Calculated properties

Nb8Mn [I4/mmm], (631) surface by r2SCAN => surface formation energy 2.48 J m⁻²
Sr2CuFeSn2O6 [Pnc2, orthorhombic] by r²SCAN+U => mean atomic volume 15.2 A^3/atom
KNaSe3 [Cmc2_1, orthorhombic] by r2SCAN => formation energy per atom -0.86 eV atom⁻¹
Mn3Ga4 (201) surface [C2/m, monoclinic] by r2SCAN => surface formation energy 1.21 J m⁻²
Pr2Mn3CoGe4 [P-4m2, tetragonal] by PBEsol (remark: 4f moments left out) => magnetic moment 0.17 Bohr magnetons per atom
MgBe2P2 [P-3m1, trigonal] by AFQMC on cohesion (with the RPA's size correction) => AFQMC cohesive energy 3.73 eV atom⁻¹, fraction of the cohesive energy due to electron correlation 38 %
Cu3Mo2O9 (110) surface [P-1, triclinic] by r2SCAN => ionization potential (IP) 6.60 eV
SrCo4O8 [C2/m, monoclinic] by r²SCAN+U => bulk modulus B 102 GPa